Calculated properties

| formula | space group | system | method | remark | result |
|---|---|---|---|---|---|
| Al4N3P | Pm, monoclinic | -1.5% biaxial strain parallel to (001) | TASK | - | calculated smallest direct gap 1.677 eV |
| ordered Cd0.5Mg0.5S0.5Te0.5 | Pmm2, orthorhombic | -0.75% biaxial strain parallel to (100) | PBEsol | without LO-TO splitting | highest zone-center phonon 328 cm⁻¹ |
| Sn3PtS7Te | R3m, rhombohedral | - | r2SCAN+rVV10 | - | formation energy -0.50 eV per atom |
| AgZnPO4 | I-4, tetragonal | - | MS0 | - | formation energy -1.72 eV per atom |